DFT results

Compound  Symmetry  Case  Functional  Result
CoTaO4  P-421m  (101) surface, no spin  r²SCAN  surface formation energy 1.61 J m⁻²
LiScF4  I41/a  -  r²SCAN  incompressibility 101 GPa
Ti3WIr4  I4/mmm  -  r²SCAN  magnetic moment 0.00 Bohr magnetons per atom
gallium aluminum oxide (GaAlO$_2$)  No. 166  -  r²SCAN  formation enthalpy -2.41 eV/atom